{"formula": "Sr2BN2Cl", "sg": "R-3m", "xc": "PET-OMAD-S (machine-learned potential)", "formation energy per atom [eV per atom]": -1.55}
{"formula": "Hf2Mo2CN", "sg": "Cmmm", "xc": "rSCAN", "average DOS within approximately ±0.2 eV of the Fermi level [states/eV per atom]": 0.568}
{"formula": "CdGeBi2", "sg": "P-4m2", "xc": "DFT-PBE", "V/N [Å^3/atom]": 29.2}
{"formula": "FeZrSr2O6", "sg": "Fm-3m", "case": "-1.6% uniaxial strain along [110]", "xc": "DFT-PBEsol", "net spin moment [Bohr magnetons per atom]": 0.20}